Calculated properties

reaction TaHF3(g) + e⁻ → TaF3⁺(g) + H⁻(g) + e⁻; B2GP-PLYP-D3(BJ)//ωB97X-D3(BJ) (remark: not checked against measurements); Eth (thermochemical, 0 K) 10.20 eV
the gas-phase dissociative ionization e⁻ + Hf(OH)3 → Hf(OH)2⁺ + OH + 2 e⁻; B2GP-PLYP-D3(BJ)//ωB97X-D3(BJ) (remark: not checked against measurements); Eth (thermochemical, 0 K) 12.00 eV
the gas-phase dissociative electron attachment e⁻ + C2HF → CF⁻ + CH, parent molecule: fluoroacetylene; ωB97M-V//ωB97X-D3(BJ) (remark: not checked against measurements); Eth (thermochemical, 0 K) 7.00 eV
gas-phase dissociative ionization e⁻ + Me-amd → CH3NC(CH3)NCH2 + H⁺ + 2 e⁻, parent molecule: the neutral radical of the N,N'-dimethylacetamidinato ligand; B2GP-PLYP-D3(BJ)//ωB97X-D3(BJ) (remark: not checked against measurements); Eth (thermochemical, 0 K) 15.17 eV
gas-phase dissociative ionization e⁻ + Mo(CO)(PMe3) → Mo(CO) + PMe3⁺ + 2 e⁻; PBE0-D3(BJ)//ωB97X-D3(BJ) (remark: not checked against measurements); Eth (thermochemical, 0 K) 9.25 eV
gas-phase dissociative electron attachment e⁻ + TaF4(OtBu) → TaF3(OtBu)⁻ + F; PBE0-D3(BJ)//ωB97X-D3(BJ) (remark: not checked against measurements); Eth (thermochemical, 0 K) 4.70 eV
gas-phase dissociative ionization e⁻ + TeMe(vinyl) → TeMe⁺ + C2H3 + 2 e⁻; r2SCAN-D4//ωB97X-D3(BJ) (remark: not checked against measurements); Eth (thermochemical, 0 K) 10.79 eV
dissociative electron attachment to gas-phase SbH2 yielding SbH⁻ + H; r2SCAN-D4//ωB97X-D3(BJ) (remark: not checked against measurements); Eth (thermochemical, 0 K) 1.37 eV